HSE predicts that copper magnesium tin sulfide in P-42m, #111 has a calculated band gap of 1.35 eV. In the lab, Cu2MgSnS4 (I-42m) shows a band gap of 1.6 eV.
r²SCAN predicts that (H3O)2NaAl3F12 in R-3m has an electronic permittivity by r2SCAN of 1.81.
GGA-PBE gives CrHfTaO6 in P42nm, #102 a net magnetic moment of 0.00 μB/atom.
r²SCAN gives Sr2Fe3O4Cl2 in I4/mmm a largest atomic moment of 3.31 μB, a magnetisation of 0.00 T, a size of the spin polarisation at Fermi level of 0.0 % and a lead of parallel spins over the best other order of -7 meV per magnetic atom.